Crystal & Space group & System & Method & Remark & Atomic spin population (Voronoi partitioning) [electrons] \\
\hline
diamond cubic Si & - & nearest-neighbor Sb_Si–V_Si pair, charge -2, spin 1/2, about D3d symmetry, nucleus: Si with 4 Si at 2.36 to 2.37 Å, 6.06 Å from the atom with the most spin, mean of 6 alike & r2SCAN on HSE06 geometries & probably depends on the cell's size; sensitive to the k-mesh & 0.007 \\
monoclinic HfO₂ & - & nearest-neighbor La_Hf–V_O pair, charge 0, spin 1/2, on the O site with 3 Hf at a mean 2.08 Å, about C1 symmetry, nucleus: Hf with 6 O at 2.01 to 2.24 Å, 3.57 Å from the atom with the most spin & DD-PBE0 on HSE06 geometries & - & 0.229 \\
beta-Si₃N₄ & P6₃/m & nearest-neighbor C_Si–P_Si pair, charge 0, spin 1/2, about C1 symmetry, nucleus: Si with 4 N at 1.73 to 1.77 Å, 3.0 Å from the atom with the most spin & DD-PBE0 on HSE06 geometries & - & 0.021 \\
quartz (SiO₂) & P3₂21 & nearest-neighbor V_Si–Hᵢ pair, charge 0, spin 1/2, about C1 symmetry, nucleus: Si with 4 O at 1.61 to 1.62 Å, 3.11 Å from the atom with the most spin & hybrid DFT (HSE06) & - & 0.000 \\
3C-SiC & - & nearest-neighbor N_C–V_Si pair, 3C polytype, charge 0, spin 3/2, about C3v symmetry, nucleus: C with 4 Si at 1.88 to 1.90 Å, 2.91 Å from the atom with the most spin, mean of 6 alike & r2SCAN on HSE06 geometries & a state with opposed spins is lower; not HSE06's ground state & 0.043 \\